Relaxed structures from a DFT study of the etch step CH3F(g) → CH3 (on 3 Re) + F (on 3 Re) (CH3F breaking its C-F bond) on bare Re(0001)

They can include metastable forms and reference structures, such as a clean host or a free molecule. Learned potentials proposed many of the starting structures, and made any amorphous part.

A slab (CFH3Re64), relaxed in r2SCAN+rVV10 with the first 32 atoms held:
69
Lattice="11.006 0 0 -5.503 9.5315 0 0 0 22.5" pbc="T T F"
Re 0 1.589 6
Re 2.752 1.589 6
Re 5.503 1.589 6
Re 8.255 1.589 6
Re -1.376 3.971 6
Re 1.376 3.971 6
Re 4.127 3.971 6
Re 6.879 3.971 6
Re -2.752 6.354 6
Re 0 6.354 6
Re 2.752 6.354 6
Re 5.503 6.354 6
Re -4.127 8.737 6
Re -1.376 8.737 6
Re 1.376 8.737 6
Re 4.127 8.737 6
Re 1.376 0.794 8.226
Re 4.127 0.794 8.226
Re 6.879 0.794 8.226
Re 9.63 0.794 8.226
Re 0 3.177 8.226
Re 2.752 3.177 8.226
Re 5.503 3.177 8.226
Re 8.255 3.177 8.226
Re -1.376 5.56 8.226
Re 1.376 5.56 8.226
Re 4.127 5.56 8.226
Re 6.879 5.56 8.226
Re -2.752 7.943 8.226
Re 0 7.943 8.226
Re 2.752 7.943 8.226
Re 5.503 7.943 8.226
Re 0.005 1.585 10.525
Re 2.746 1.585 10.525
Re 5.504 1.588 10.518
Re 8.254 1.587 10.518
Re -1.376 3.972 10.518
Re 1.376 3.973 10.517
Re 4.128 3.972 10.518
Re 6.879 3.971 10.521
Re -2.751 6.354 10.518
Re 0 6.354 10.521
Re 2.752 6.354 10.522
Re 5.503 6.354 10.518
Re -4.127 8.744 10.526
Re -1.375 8.736 10.517
Re 1.376 8.738 10.521
Re 4.126 8.736 10.518
Re 1.376 0.795 12.646
Re 4.138 0.796 12.601
Re 6.879 0.793 12.613
Re 9.62 0.796 12.602
Re -0.008 3.187 12.6
Re 2.759 3.187 12.6
Re 5.503 3.177 12.612
Re 8.253 3.177 12.611
Re -1.375 5.56 12.613
Re 1.376 5.56 12.61
Re 4.127 5.56 12.613
Re 6.879 5.557 12.61
Re -2.748 7.933 12.602
Re 0.001 7.943 12.61
Re 2.751 7.943 12.61
Re 5.499 7.933 12.603
F 1.378 0.73 15.096
H 0.465 2.47 15.617
H 2.261 2.485 15.619
C 1.367 1.913 15.873
H 1.369 1.604 16.915
